Calculated properties

orthorhombic ruthenium diboride, gallium substituting for boron (Ga_B), 25% Ga doping | PBEsol+DMFT | largest paramagnetic-state d-shell local moment at long times: 0.045 Bohr magnetons | largest equal-time local magnetic moment of any d shell: 1.503 Bohr magnetons
(001) Zr2VMnGe2 surface in P-4m2, 14.1 Å thin film | GGA-PBEsol | avg. NN distance rNN: 2.586 Å | film thickness measured between the outermost atomic centers: 11.65 Å | minimum atomic pair distance r_min: 2.523 Å